Calculated properties

In2Al3As2P3 (space group Cm) by DFT (r2SCAN) (remark: doubtful: it includes the strain energy of another functional's geometry) -> ΔE_mix vs. Imm2 In₂Al₃P₅ and Imm2 In₂Al₃As₅ 3.514 meV/atom
HfNbCN(11-20) surface (space group #160), 8.0 Å film by DFT (r2SCAN) -> electronic density of states near the Fermi level (within about 0.2 eV) 0.372 states/eV per atom
SnGe₂N₄ (space group #9) by WC (remark: doubtful: it includes the strain energy of another functional's geometry) -> enthalpy of formation 0.00 eV atom⁻¹
indium oxide (In₂O₃) (space group #60), (100)-oriented surface, 15.9 Å film by PET-OMat-S (machine-learned potential) -> E_surf 1.00 J/m^2
LiRh2As (space group Fm-3m), (110) surface, 8.3 Å film by BLYP -> vacuum work function 3.68 eV
Mg₂SnSiN₄(100) surface (space group #82), 4.7 Å film by PET-OMAD-S (machine-learned potential) -> E_surf 1.56 J/m^2
AuCu3-type YSn3 (space group Pm-3m), (111) surface, 10.7 Å film by WC (remark: doubtful: it includes the strain energy of another functional's geometry) -> E_surf 0.53 J/m^2
K₂PdH₄ (space group #139) by DFT (r2SCAN) -> enthalpy of formation -0.36 eV atom⁻¹
HfTi₂Nb₃C₅N (space group #8) by DFT-PBEsol -> N–neighbour distance averaged over the 6 closest atoms 2.226 Å, C–neighbour distance averaged over the 6 closest atoms 2.206 Å
ordered InSe₀.₅S₀.₅ (space group #160) by MACE-MPA-0+D3(BJ) (machine-learned potential) -> volume 28.7 Å3/atom
HfNi₄As₂, (001) surface slab, about 8 Å thick (on the ordered crystal's own axes), with Co for the outermost Ni by DFT-PBE -> vacuum work function 4.57 eV
MgPbS₂(010) surface (space group #59), 8.5 Å film by HSE06@PBE -> calculated VBM–CBM gap 1.94 eV
TiMoSi₂(100) surface (space group #44), 9.2 Å film by DFT (LDA) -> vacuum work function 4.10 eV
CrF2 (space group P21/c), (001) surface, 7.1 Å film by DFT-PBEsol -> vacuum work function 4.47 eV
strontium (Sr) (space group #229) by DFT-PBE -> calculated VBM–CBM gap 0.00 eV; vs experiment: Sr (phase not stated): band gap 0 eV (metallic, no gap)
ordered LiCl₀.₇₅Br₀.₂₅(010) surface (space group #12), 7.3 Å film by DFT-PBEsol -> calculated lowest direct bandgap 4.859 eV